Calculated properties

Compound	Symmetry	Case	Theory	Remark	Result	measured
LaSc2N3	P-3m1, #164	-	MACE-MPA-0+D3(BJ) (machine-learned potential)	-	elastic stiffness constant C44 113.7 GPa	-
K2PtF4	I4/mmm	-	MACE-MPA-0 (machine-learned potential)	-	elastic stiffness constant C44 12.25 GPa; Poisson's ratio (Voigt–Reuss–Hill average) 0.358; longitudinal sound velocity vl (polycrystalline) 3.477 km s⁻¹; transverse acoustic velocity vT in polycrystalline form 1.634 km s⁻¹; Debye temperature derived from elastic moduli 204.5 K	-
B2 ScCd	-	-	DFT-PBE	-	elastic stiffness constant C44 58.13 GPa; Poisson's ratio (Voigt–Reuss–Hill average) 0.290; longitudinal sound velocity vl (polycrystalline) 4.363 km s⁻¹; transverse acoustic velocity vT in polycrystalline form 2.372 km s⁻¹; Debye temperature derived from elastic moduli 280.8 K	-
InGaAsBi	P3m1	-	SevenNet-l3i5 (machine-learned potential)	-	elastic stiffness constant C44 12.41 GPa; Poisson's ratio (Voigt–Reuss–Hill average) 0.355; longitudinal sound velocity vl (polycrystalline) 2.960 km s⁻¹; transverse acoustic velocity vT in polycrystalline form 1.402 km s⁻¹; Debye temperature derived from elastic moduli 148.0 K	-
Pb2Bi	P63/mmc, #194	-	PET-OMAD-S (machine-learned potential)	-	elastic stiffness constant C44 0.87 GPa; Poisson's ratio (Voigt–Reuss–Hill average) 0.457	-
CdMg4S4Te	R3m, #160	-	PET-OMat-S (machine-learned potential)	-	elastic stiffness constant C44 14.44 GPa; Poisson's ratio (Voigt–Reuss–Hill average) 0.348	-
ordered ZnSe0.25Te0.75	R3m, #160	-	PET-OMAD-S (machine-learned potential)	-	elastic stiffness constant C44 20.70 GPa; Poisson's ratio (Voigt–Reuss–Hill average) 0.297; longitudinal sound velocity vl (polycrystalline) 3.837 km s⁻¹; transverse acoustic velocity vT in polycrystalline form 2.062 km s⁻¹; Debye temperature derived from elastic moduli 229.7 K	-
CaHfNi2C2	P-4m2, #115	-	PET-OMat-S (machine-learned potential)	-	elastic stiffness constant C44 23.00 GPa	-
Pt	Fm-3m, #225	-	DFT-PBE	-	elastic stiffness constant C44 71.85 GPa	C44 = 76.5 GPa (fcc)
KLaHf2O6	P4/mmm, #123	-	SevenNet-0 (machine-learned potential)	-	elastic stiffness constant C44 72.21 GPa; Poisson's ratio (Voigt–Reuss–Hill average) 0.278; longitudinal sound velocity vl (polycrystalline) 6.184 km s⁻¹; transverse acoustic velocity vT in polycrystalline form 3.428 km s⁻¹; Debye temperature derived from elastic moduli 471.1 K	-
ordered PbSi0.5Ge1.5	P3m1, #156	-	PET-OMat-S (machine-learned potential)	-	elastic stiffness constant C44 21.10 GPa; Poisson's ratio (Voigt–Reuss–Hill average) 0.273; longitudinal sound velocity vl (polycrystalline) 3.447 km s⁻¹; transverse acoustic velocity vT in polycrystalline form 1.927 km s⁻¹; Debye temperature derived from elastic moduli 206.9 K	-
Sc3GaAs4	P3m1, #156	lattice fixed to that of In3GaAs4	MACE-MPA-0 (machine-learned potential)	-	elastic stiffness constant C44 11.39 GPa; Poisson's ratio (Voigt–Reuss–Hill average) 0.398; longitudinal sound velocity vl (polycrystalline) 4.382 km s⁻¹; transverse acoustic velocity vT in polycrystalline form 1.802 km s⁻¹; Debye temperature derived from elastic moduli 199.1 K	-
ordered AlP0.5As0.5	R3m, #160	-	PET-OMat-S+D3(BJ) (machine-learned potential)	-	elastic stiffness constant C44 37.61 GPa; Poisson's ratio (Voigt–Reuss–Hill average) 0.276; empirically predicted hardness HV 6.434 GPa; longitudinal sound velocity vl (polycrystalline) 6.678 km s⁻¹; transverse acoustic velocity vT in polycrystalline form 3.712 km s⁻¹; Debye temperature derived from elastic moduli 442.9 K	-
PbSiGe2	P-4m2, #115	-	PET-OMat-S (machine-learned potential)	-	elastic stiffness constant C44 33.12 GPa; Poisson's ratio (Voigt–Reuss–Hill average) 0.284; longitudinal sound velocity vl (polycrystalline) 3.730 km s⁻¹; transverse acoustic velocity vT in polycrystalline form 2.050 km s⁻¹; Debye temperature derived from elastic moduli 226.4 K	-
Mn5CuSe6	R-3, #148	-	MACE-MPA-0 (machine-learned potential)	not the ground state	elastic stiffness constant C44 17.28 GPa; Poisson's ratio (Voigt–Reuss–Hill average) 0.346; longitudinal sound velocity vl (polycrystalline) 3.790 km s⁻¹; transverse acoustic velocity vT in polycrystalline form 1.837 km s⁻¹; Debye temperature derived from elastic moduli 227.8 K	-
KMg2Ga	F-43m, #216	-	DFT-PBEsol	-	elastic stiffness constant C44 10.47 GPa; Poisson's ratio (Voigt–Reuss–Hill average) 0.348; longitudinal sound velocity vl (polycrystalline) 3.687 km s⁻¹; transverse acoustic velocity vT in polycrystalline form 1.781 km s⁻¹; Debye temperature derived from elastic moduli 202.9 K	-
Cd2HgZnSe4	P3m1, #156	-	SevenNet-0 (machine-learned potential)	-	elastic stiffness constant C44 11.42 GPa; Poisson's ratio (Voigt–Reuss–Hill average) 0.366; longitudinal sound velocity vl (polycrystalline) 3.282 km s⁻¹; transverse acoustic velocity vT in polycrystalline form 1.507 km s⁻¹; Debye temperature derived from elastic moduli 165.4 K	-
Bi2FeNiO6	R3, #146	-	SevenNet-l3i5 (machine-learned potential)	-	elastic stiffness constant C44 43.33 GPa; Poisson's ratio (Voigt–Reuss–Hill average) 0.246; longitudinal sound velocity vl (polycrystalline) 3.796 km s⁻¹; transverse acoustic velocity vT in polycrystalline form 2.204 km s⁻¹; Debye temperature derived from elastic moduli 311.6 K	-
LiMgAlF6	P312, #149	-	PET-MAD-S 1.6 (machine-learned potential)	-	elastic stiffness constant C44 68.96 GPa; Poisson's ratio (Voigt–Reuss–Hill average) 0.235; longitudinal sound velocity vl (polycrystalline) 7.247 km s⁻¹; transverse acoustic velocity vT in polycrystalline form 4.267 km s⁻¹; Debye temperature derived from elastic moduli 659.1 K	-
ZrTiNb2N4	R3m, #160	-	PET-OMat-S (machine-learned potential)	-	elastic stiffness constant C44 163.8 GPa; Poisson's ratio (Voigt–Reuss–Hill average) 0.309; longitudinal sound velocity vl (polycrystalline) 7.556 km s⁻¹; transverse acoustic velocity vT in polycrystalline form 3.972 km s⁻¹; Debye temperature derived from elastic moduli 595.3 K	-
alpha-Al	-	-	PW91	-	elastic stiffness constant C44 31.74 GPa; Poisson's ratio (Voigt–Reuss–Hill average) 0.328; longitudinal sound velocity vl (polycrystalline) 6.495 km s⁻¹; transverse acoustic velocity vT in polycrystalline form 3.287 km s⁻¹; Debye temperature derived from elastic moduli 430.3 K	C44 = 28.4 GPa (fcc, single crystal, 298 K), Poisson's ratio = 0.34 (face-centered cubic), longitudinal speed of sound = 6300 m/s (typical value), transverse speed of sound = 3112 m/s (resonance acoustic spectroscopy), Debye temperature = 385 K (calorimetric, fit at T near theta/2)
Zr5C2N3	I4/mmm, #139	-	MACE-MPA-0 (machine-learned potential)	-	elastic stiffness constant C44 145.6 GPa	-
Cd3ZnS3Se	R3m, #160	-	Stillinger-Weber (force field)	-	elastic stiffness constant C44 36.62 GPa	-
YGaAl2N4	P-42m, #111	lattice fixed to that of ScGaAl2N4	PET-OMat-S (machine-learned potential)	-	elastic stiffness constant C44 51.69 GPa; Poisson's ratio (Voigt–Reuss–Hill average) 0.394; longitudinal sound velocity vl (polycrystalline) 7.443 km s⁻¹; transverse acoustic velocity vT in polycrystalline form 3.112 km s⁻¹; Debye temperature derived from elastic moduli 458.9 K	-